Computed values

wurtzite gallium nitride (P63mc, no. 186), Li_Ga defect, uncharged, 2 unpaired e⁻ by hybrid DFT (HSE06) (remark: from a small supercell, whose images affect the defect strongly; rough, as its distortion may be an artifact of one k-point) → distance between Li and its 4th closest N neighbour 2.29 Å, k_stretch(Li–N) for the 4th nearest N 0.0 eV/Å²